Simulation summary

According to DFT-r2SCAN, Mn2AlC2 (space group Cmmm) (on the lattice of Mn2AlB2) has a magnetic moment of 0.69 μB/atom.
According to DFT-PBEsol, PtMn₃N (space group R-3m, rhombohedral) (at a pressure of 16 GPa) has a magnetic moment of 0.00 μB/atom.
At the DFT-r2SCAN level, Pb4CrV3O13 (space group R3m) shows a magnetic moment of 0.14 μB/atom.
At the HSE06+D3(BJ) level, VOCl (space group Pmmn) (+0.75% biaxial strain in the (001) plane) shows a magnetic moment of 0.67 μB/atom.
At the DFT (LDA) level, antiperovskite Co₄N (FM) shows a magnetic moment of 1.20 μB/atom.
According to DFT-PBEsol, PtPdFe₂ (space group P3m1, trigonal) (constrained to the Fe₂PdNi lattice) has a magnetic moment of 1.49 μB/atom.
According to DFT-PBEsol, SmAsO4 (space group I41/a) (-2.4% uniaxial strain along [100]) has a magnetic moment of 0.83 μB/atom.
At the BLYP level, Co₂Mo (space group Fd-3m, cubic) (-0.75% uniaxial strain parallel to [001]) shows a magnetic moment of 0.40 μB/atom.
At the DFT-PBEsol level, Ta3FeS6 (space group P6322) (-1% uniaxial strain along [0001]) shows a magnetic moment of 0.05 μB/atom.
At the DFT-PBEsol level, NbVO₄ (space group P2₁, monoclinic) shows a magnetic moment of 0.33 μB/atom.
At the PBE+U level, Rb3KCr2F12 (space group P-4m2) shows a magnetic moment of 0.22 μB/atom.
According to DFT-PBEsol, PtCoAl (space group P3m1) has a magnetic moment of 0.26 μB/atom.
According to DFT-r2SCAN, OsNbLi₂O₆ (space group R3, rhombohedral) (-0.8% (0001) biaxial strain) has a magnetic moment of 0.30 μB/atom.
According to PBE+U, CrReCa₂O₆ (space group Fm-3m, cubic) has a magnetic moment of 0.10 μB/atom.
According to LAK, FeScGe (space group P-62m, hexagonal) (FM) has a magnetic moment of 0.93 μB/atom.
At the PW91 level, Co₂RhRu (space group P3m1, trigonal) (-0.75% (0001) biaxial strain) shows a magnetic moment of 0.75 μB/atom.
At the DFT-r2SCAN level, Mn₂Ca₃O₈ (space group R-3m, rhombohedral) shows a magnetic moment of 0.31 μB/atom.
According to DFT-r2SCAN, VPdLiF₆ (space group P-31c, trigonal) has a magnetic moment of 0.00 μB/atom.
According to PBE+U, MoLa₂MgO₆ (space group R-3, rhombohedral) has a magnetic moment of 0.20 μB/atom.
According to DFT-PBE, NbFeO₄ (space group Cmmm, orthorhombic) (remark: not the ground state) has a magnetic moment of 0.82 μB/atom.
At the DFT-r2SCAN level, TlMnHf2F11 (space group C2/m) shows a magnetic moment of 0.33 μB/atom.
At the DFT (LDA) level, MnAgCs₂F₆ (space group Fm-3m, cubic) shows a magnetic moment of 0.40 μB/atom.
In the lab, FeSi (phase not stated) shows a saturation moment per atom of 0.1 μB (5 K, disordered alloy, per Fe atom, magnetisation measurements). At the revPBE level, FeSi (space group Fm-3m, cubic) (remark: not the ground state) shows a magnetic moment of 0.58 μB/atom.
According to PBE+U, Gd11Ni4Ag9 (space group Cmmm) has a magnetic moment of 3.43 μB/atom.